Calculated properties

AlZn$_2$PtSr (Imm2, No. 44) by r²SCAN → ε$_2$^inter(3 eV) 5.4, ε$_2$^inter(5 eV) 4.7
Gd$_2$CCl (R$\bar{3}$m, No. 166), 155Gd Mössbauer spectroscopy by r²SCAN → isomer shift δ at the Gd site referred to a source embedded in SmPd$_3$ 0.39 mm/s, Gd quadrupole coupling constant 4.32 mm/s, EFG V$_{zz}$ (Gd) 9.81 ×10²¹ V/m², Gd quadrupolar asymmetry parameter η$_Q$ 0.00
PdK$_2$S$_8$O$_{26}$ (P$\bar{1}$, No. 2) by r²SCAN → EFG V$_{zz}$ (K) 1.02 ×10²¹ V/m², K quadrupolar asymmetry parameter η$_Q$ 0.51, K NQCC (absolute value) 1.49 MHz, highest ν$_{NQR}$(K) 0.774 MHz
La2Ir3PtSi4 (P-4m2) by r²SCAN → theoretical band gap with SOC 0.00 eV
ZnCo3O7 (R-3) by r²SCAN+U → average partial charge on zinc by Bader partitioning 1.41 e, average partial charge on cobalt by Bader partitioning 1.68 e, average partial charge on oxygen by Bader partitioning -0.92 e
AuSc$_2$ (P$\bar{6}$2m, No. 189) by r²SCAN → DOS(E$_F$) 0.56 per eV per atom
NdMg3 (Fm-3m) by r²SCAN (remark: 4f levels left out) → theoretical bandgap 0.0 eV
PbBa$_3$F$_8$ (I4/mmm, No. 139) by r²SCAN → mean Bader atomic volume of barium 24.1 Å3, mean Bader atomic volume of lead 21.6 Å3, mean Bader atomic volume of fluorine 16.2 Å3
MgCePN (R$\bar{3}$m, No. 166) by r²SCAN → hole effective mass in the ab plane 2.1 m₀, hole effective mass along the c axis 1.9 m₀
GaZn$_2$CuTe$_4$ (I$\bar{4}$2m, No. 121) by r²SCAN + SOC → r2SCAN E$_g$ w/ SOC 1.00 eV
LiAlS$_2$O$_8$ (C2/m, No. 12) by r²SCAN shifted to the HSE06 gap → long-wavelength refractive index 1.60, electronic part of the relative permittivity (ε$_{el}$) 2.57, refractive index at a wavelength of 589 nm 1.61, double refraction at long wavelengths 0.020, optical birefringence at 589 nm 0.020, V$_d$ 92
PdAgAu (I4mm) by r²SCAN → average partial charge on palladium by Bader partitioning -0.05 e, average partial charge on silver by Bader partitioning 0.18 e, average partial charge on gold by Bader partitioning -0.13 e
ZrMgSc$_2$C (P4/mmm, No. 123) by r²SCAN → average imaginary part of the interband relative permittivity (800–2500 nm) 20
Zn$_2$NiFe (P4/mmm, No. 123) by r²SCAN → average partial charge on iron by Bader partitioning 0.12 e, average partial charge on nickel by Bader partitioning -0.24 e, average partial charge on zinc by Bader partitioning 0.06 e
Ti4Cr2C3P3 (C2/c) by r²SCAN → mean atomic volume 12 A^3/atom
Zr$_4$C$_2$PS (P$\bar{6}$m2, No. 187) by r²SCAN → shear modulus G 124 GPa, Young's modulus E 302 GPa, Poisson ratio 0.21, density ρ 5.99 g cm⁻³, incompressibility K 176 GPa, Ranganathan–Ostoja-Starzewski anisotropy index 0.08